Computed values

formula, theory, remark, thermochemical threshold at 0 K [eV]
gas-phase ion-pair formation e⁻ + P(OEt) → P⁻ + OEt⁺ (rearranged) + e⁻, r2SCAN-D4//ωB97X-D3(BJ), not checked against measurements, 8.86